Simulation summary

formula, space group, system, functional, density of states within about 0.4 eV of the Fermi level [states/eV per atom]
CdPd3O4, No. 223, "neutral Cd_i defect, 32-atom cell", OFR2, 0.249
B1 cadmium oxide, -, "Br_O defect, 1 in 16", WC, 0.039